Formula & System & Functional & Remark & Result \\
\hline
the reaction NiCp(NO)* → Ni(NO)* + (Cp)* on Al/Ni-terminated NiAl(110) precovered with 10.7 H per nm² & 0.94 nm² cell & harmonic transition-state theory on RPBE//rev-vdW-DF2 & the layer rearranges into a higher form than its reference, and a lower one may exist; the barrier may be too high, as the path starts above the reactants' lowest state; the saddle has no imaginary mode on a rigid slab; may be too fast, as any rise to the separated fragments isn't counted & log10 of the forward rate constant in s⁻¹ (200 °C) -23.5; log10 of the forward rate constant in s⁻¹ (300 °C) -17.1; log10 of the forward rate constant in s⁻¹ (400 °C) -12.6 \\
amorphous Ga-Zn mixed oxide with a molar Ga-to-Zn ratio of 2:1 & O atom (bonded to 2 Ga and 1 Zn; 3.07 Å from the defect) at interstitial H (charge -1; as a hydroxyl; nearest metals Ga at 2.2 Å, Ga at 2.2 Å, Zn at 2.4 Å, Ga at 2.9 Å and Ga at 3.1 Å) & LAK on r2SCAN geometries & such values missed their lab check; a learned potential made the glass; metals trap two of the electrons & quadrupole coupling C_Q of ¹⁷O 5.53 MHz \\
splitting of SiCl2OCH(CH3)2* into CH3CH(CH3)O* + SiCl2* on the mixed silicon/titanium-terminated Ti5Si3(0001) surface & - & r2SCAN+rVV10//rev-vdW-DF2 & not checked against measurements; run without spin, with rev-vdW-DF2's change with spin added; the program warned about an electronic state & reaction energy (each species adsorbed separately) -1.14 eV \\
alpha-Al2O3 & Ge_Al–O_i, in its lowest form at each charge & r2SCAN & not checked against measurements & lowest principal value of the elastic dipole (positive if it expands the crystal) (charge -1, Fermi level at the valence band top) 6.7 eV; middle principal value of the elastic dipole (positive if it expands the crystal) (charge -1, Fermi level at the valence band top) 21.5 eV; highest principal value of the elastic dipole (positive if it expands the crystal) (charge -1, Fermi level at the valence band top) 24.0 eV \\